Computed values

At the HSE06 on r2SCAN geometries level, the nearest metal to an H on metal at an O vacancy holding one H (charge +1) in low-density non-crystalline InGaZnO4 (mass density 5.53 g/cm³) (remark: such values missed their lab check; a learned potential made the glass; some sites include a lasting rearrangement of the glass) shows an average magnitude of C_Q(⁶⁷Zn) over 4 such Zn sites of 22.1 MHz, a minimum magnitude of the ⁶⁷Zn quadrupolar coupling constant C_Q over 4 sites where that atom is Zn of 19.8 MHz, a 4-site maximum of the magnitude of C_Q = eQV_zz/h for Zn-67 where the atom in question is Zn of 27.1 MHz, a SD (1σ) of abs(C_Q) for ⁶⁷Zn over 4 Zn sites of 3.4 MHz, a ⁷¹Ga nuclear quadrupole coupling constant C_Q (mean absolute value, 14 sites with Ga in that position) of 18.2 MHz and a lower end of the range of unsigned ⁷¹Ga quadrupole couplings C_Q at 14 such gallium sites of 9.8 MHz.